Simulation summary

RbLiCrO4 (P6_3) by GW (G0W0@HSE06) -> theoretical VBM–CBM gap 6.6 eV
ZrPt2Ga (P4_2/mmc) by r²SCAN+SOC -> atomic volume 17 Å3/atom
TaW3Se8 (P-6m2), -1% uniaxial strain along [11-20] by rev-vdW-DF2 -> atomic volume 21 Å3/atom
Hf3NbO8 (Cmmm), +2% uniaxial strain along [001], other dimensions held by r2SCAN -> ⟨dNN⟩ 2.182 Å, shortest Nb–neighbor distance in the first coordination shell 2.177 Å, longest Nb bond length in the first coordination shell 2.190 Å
IrAgZnGa (F-43m) by HSE06 -> electronic density of states near the Fermi level (within about 0.2 eV) 0.309 states/eV per atom, ⟨vF⟩ 10.23 10⁵ m/s
Mg4ZnSSe4 (P1), -1% uniaxial strain along [001] by PET-MAD-S 1.6+D3(BJ) (machine-learned potential) -> atomic volume 24 Å3/atom
MgHgZn2Se2S2 (Cm) by r2SCAN -> formation energy -0.9 eV per atom
Sn2MnSe3S3 (Cm), +1% biaxial strain in the (001) plane by r²SCAN+rVV10 -> atomic volume 24 Å3/atom
C5H7N11O6 (P-1) by DD-PBE0 -> theoretical direct band gap 4.571 eV
SrZn7O8 (P3m1) by r2SCAN -> formation energy -1.8 eV per atom
SnPtSe4 (C2/m) by PET-MAD-S 1.6 (machine-learned potential) (remark: doubtful: it includes the strain energy of another functional's geometry) -> formation energy -0.4 eV per atom
AlAu5P (P4/mmm) by r2SCAN -> bulk modulus K 127 GPa
CH7F5N6O2S (P-1) by RS-DDH -> theoretical direct band gap 7.440 eV
BSe (Fm-3m) by HSE06 -> theoretical VBM–CBM gap 0.0 eV
IrTeBr (Pmmn) by r²SCAN+D3(BJ) -> electronic density of states near the Fermi level (within about 0.2 eV) 0.135 states/eV per atom
BaCaTi2O6 (Pmm2) by rigid-ion Morse (force field) (remark: doubtful; without LO-TO splitting) -> highest phonon wavenumber at q = 0 (without LO–TO splitting) 748 1/cm
MoPd5Si4 (P4/mmm) by PBEsol+SOC -> theoretical VBM–CBM gap 0.0 eV
InSnO3 (P-31m), -1.6% biaxial strain in the (0001) plane by PBEsol -> atomic volume 17 Å3/atom
CoNiW2P4 (P-3m1), +3% shear strain between [0001] and [1-100] by PBEsol -> electronic density of states near the Fermi level (within about 0.2 eV) 0.317 states/eV per atom, E_strained − E_unstrained 6.367 meV atom⁻¹, shear stress 5.240 GPa
Ba3Sr2CaPd3Ag3 (C2), +2% biaxial strain in the (100) plane by HSE06 -> electronic density of states near the Fermi level (within about 0.4 eV) 0.436 states/eV per atom, E_strained − E_unstrained 4.280 meV atom⁻¹, mean in-plane stress σ∥ (positive = tensile) 1.033 GPa
Sr2RhAl (R3m) by r²SCAN+rVV10 (remark: doubtful: it includes the strain energy of another functional's geometry) -> formation energy -0.4 eV per atom
TaWCo6 (Pmm2) by rev-vdW-DF2 (remark: doubtful: it includes the strain energy of another functional's geometry) -> formation energy -0.2 eV per atom
Ca2Y3ScO8 (Cm) by MACE-MPA-0 (machine-learned potential) -> polycrystalline shear modulus in the Voigt-Reuss-Hill approximation 46.67 GPa, VRH Young's modulus 124.0 GPa, Poisson's ratio (Voigt–Reuss–Hill average) 0.329, vL (polycrystal) 6.423 km/s, transverse wave speed cT in a polycrystalline solid 3.243 km/s, Debye temperature from elastic wave velocities 450.3 K
FeAg7 (I4/mmm) by r2SCAN -> net spin moment 0.0 μB per atom